Calculated properties

Ag2ZnSnS4 (I-42m) by r²SCAN+rVV10 → (001) surface energy (lowest-energy termination) 0.507 J m-2
HgZn3S4 (P-43m) by r²SCAN+rVV10 → (001) surface energy (lowest-energy termination) 0.52 J m-2